Computed values

Formula & Case & Method & Remark & Result \\
\hline
amorphous HfO2 with 6.7 OH per nm² & reaction [C6H13S]* + HfCp(NMe2)3 → NMe2* + [C6H13S]Hf(C5H5)(NMe2)2 (HfCp(NMe2)3 = (cyclopentadienyl)tris(dimethylamido)hafnium) at a full inhibitor layer of hexanethiol (bound by HexSH + OH* → C6H13S* + H2O; 4.2 per nm²), 1.19 nm² cell & r2SCAN+rVV10 & not checked against measurements; in the adsorbed product the ligand only bridges to the surface; one patch of a glass that a learned potential made; other bonds change too & ΔE, separated reactants → adsorbed products 1.93 eV \\
the reaction cyclo[C(CHCH)CHCHCHCH]* + O* → cyclo[C(CHC)CHCHCHCH]* + OH* on Ru(10-11) & - & rev-vdW-DF2 & not checked against measurements & ΔE_rxn (species adsorbed separately) 0.18 eV \\
CHC(O)CHC* dissociation into CCHCO* and CH* on Mo(110) & - & optB88-vdW//rev-vdW-DF2 & not checked against measurements & ΔE_rxn (species adsorbed separately) -0.55 eV \\
dissociation of adsorbed SiHF3 into SiF3* and H* on Si-terminated C54 TiSi2(111) & - & RPBE//rev-vdW-DF2 & not checked against measurements; a pose with a barely broken bond is lower & ΔE_rxn (species adsorbed separately) -0.17 eV \\
dissociation of adsorbed N$_{2}$H$_{4}$ into 2 adsorbed NH$_{2}$ on Ir(111) at a F precoverage of 13.6 nm⁻² & in-plane cell area 1.03 nm² & RPBE//rev-vdW-DF2 & not checked against measurements & ΔE_rxn (species adsorbed separately) 0.28 eV \\
SiCl3(a) → SiCl2(a) + Cl(a) on the Rh(211) facet & - & r2SCAN+rVV10//rev-vdW-DF2 & not checked against measurements; the slab's lower magnetic state isn't used & ΔE_rxn (species adsorbed separately) -1.14 eV \\
β-Si3N4(0001) with 6.0 NH2 and 6.0 NH per nm² & reaction N-H* + N-SiH(NMe2)2* → (N)2SiH(NMe2)* + HNMe2 (later ligand exchange; following N-H* + SiH(NMe2)3 → N-SiH(NMe2)2* + HNMe2; the grafted Si is bonded to one NH of the surface), 1.50 nm² cell & RPBE//r2SCAN+rVV10 & not checked against measurements; may be largely strain & reaction energy including product desorption 0.62 eV; ΔE_rxn (adsorbed products, before desorption) 0.74 eV; energy required to desorb the gaseous product -0.12 eV \\
amorphous SiO2 with 4.1 Si-CH3 per nm² & etch step (*O)3Si(CH3) + HCl(g) → (*O)2SiCl(CH3) + *OH (HCl breaking the Si-O back bond), at the Si that starts bonded to O at 1.62, O at 1.64, O at 1.67 and C at 1.85 Å, whose 1.62 Å bond breaks, 1.45 nm² cell & HSE06-D3(BJ)//r2SCAN+rVV10 & not checked against measurements; may include the release of crowding strain; one patch of a glass that a learned potential made; one site of one small amorphous model & ΔE_rxn from isolated reactants to product 0.60 eV \\
reaction SiH4* + Cl* → SiH3* + HCl* on Ni-terminated δ-Ni2Si(100) (axes b < a < c) & - & rev-vdW-DF2 & not checked against measurements & ΔE_rxn (species adsorbed separately) 0.63 eV \\
splitting of surface-bound SiHI into surface-bound SiH and one iodine adatom on the molybdenum/silicon-terminated (110) face of tetragonal MoSi2 & - & r2SCAN+rVV10//rev-vdW-DF2 & not checked against measurements & ΔE_rxn (species adsorbed separately) -0.62 eV \\
reaction NbCp2* + H* → Nb(Cp)* + CpH* on Si-terminated NbSi2(10-12) & - & r2SCAN+rVV10//rev-vdW-DF2 & this method puts whole depositions too far uphill & ΔE_rxn (species adsorbed separately) -1.15 eV \\
clean TiN(100) surface & reaction [C4H7O]* + Mo(PhEt)2 → [C4H7O]Mo(PhEt)* + PhEt (Mo(PhEt)2 = bis(ethylbenzene)molybdenum) at a full inhibitor layer of butanal (bound by butanal → C4H7O* + ½ H2; 5.6 per nm²), A = 1.78 nm² per cell & r2SCAN+rVV10 & not checked against measurements; its electronic state is in doubt & ΔE, separated reactants → adsorbed products 2.38 eV \\